Computed values

CaMg₂AsP (P3m1, trigonal)
functional: r²SCAN
√⟨u²⟩ per Cartesian component for Ca at 298 K: 0.096 Å
√⟨u²⟩ per Cartesian component for Mg at 298 K: 0.093 Å
√⟨u²⟩ per Cartesian component for As at 298 K: 0.083 Å
√⟨u²⟩ per Cartesian component for P at 298 K: 0.083 Å

Ba₄PdO₆ (R3̄c, rhombohedral)
functional: r²SCAN
√⟨u²⟩ per Cartesian component for Ba at 298 K: 0.090 Å
√⟨u²⟩ per Cartesian component for Pd at 298 K: 0.066 Å
√⟨u²⟩ per Cartesian component for O at 298 K: 0.093 Å

LaCu₂O₄ (I4₁/a, tetragonal)
functional: r²SCAN
√⟨u²⟩ per Cartesian component for La at 298 K: 0.071 Å
√⟨u²⟩ per Cartesian component for Cu at 298 K: 0.071 Å
√⟨u²⟩ per Cartesian component for O at 298 K: 0.083 Å

pyrite-type MgSe₂ (Pa3̄, cubic)
functional: r²SCAN
√⟨u²⟩ per Cartesian component for Mg at 298 K: 0.107 Å
√⟨u²⟩ per Cartesian component for Se at 298 K: 0.093 Å

SrCuSb (P6₃/mmc, hexagonal)
functional: r2SCAN+rVV10
√⟨u²⟩ per Cartesian component for Sr at 298 K: 0.097 Å
√⟨u²⟩ per Cartesian component for Cu at 298 K: 0.106 Å
√⟨u²⟩ per Cartesian component for Sb at 298 K: 0.088 Å

BaSr₂TiO₅ (Immm, orthorhombic)
functional: r²SCAN
√⟨u²⟩ per Cartesian component for Ba at 298 K: 0.098 Å
√⟨u²⟩ per Cartesian component for Sr at 298 K: 0.073 Å
√⟨u²⟩ per Cartesian component for Ti at 298 K: 0.069 Å
√⟨u²⟩ per Cartesian component for O at 298 K: 0.089 Å

CaTcO3 (Pnma)
functional: r²SCAN
√⟨u²⟩ per Cartesian component for Ca at 298 K: 0.080 Å
√⟨u²⟩ per Cartesian component for Tc at 298 K: 0.051 Å
√⟨u²⟩ per Cartesian component for O at 298 K: 0.078 Å

Y₂MgTe₄ (C2/m, monoclinic)
functional: r2SCAN+rVV10
√⟨u²⟩ per Cartesian component for Y at 298 K: 0.100 Å
√⟨u²⟩ per Cartesian component for Mg at 298 K: 0.127 Å
√⟨u²⟩ per Cartesian component for Te at 298 K: 0.100 Å

Y5Ru2O12 (C2/m)
functional: r²SCAN
√⟨u²⟩ per Cartesian component for Y at 298 K: 0.064 Å
√⟨u²⟩ per Cartesian component for Ru at 298 K: 0.056 Å
√⟨u²⟩ per Cartesian component for O at 298 K: 0.075 Å

TmPO4 (I41/amd)
functional: r²SCAN
√⟨u²⟩ per Cartesian component for Tm at 298 K: 0.058 Å
√⟨u²⟩ per Cartesian component for P at 298 K: 0.057 Å
√⟨u²⟩ per Cartesian component for O at 298 K: 0.078 Å

SrSi₂O₅ (Cmce, orthorhombic)
functional: r²SCAN
√⟨u²⟩ per Cartesian component for Sr at 298 K: 0.079 Å
√⟨u²⟩ per Cartesian component for Si at 298 K: 0.057 Å
√⟨u²⟩ per Cartesian component for O at 298 K: 0.068 Å

BiRhO₃ (Pnma, orthorhombic)
functional: r²SCAN
√⟨u²⟩ per Cartesian component for Bi at 298 K: 0.079 Å
√⟨u²⟩ per Cartesian component for Rh at 298 K: 0.056 Å
√⟨u²⟩ per Cartesian component for O at 298 K: 0.092 Å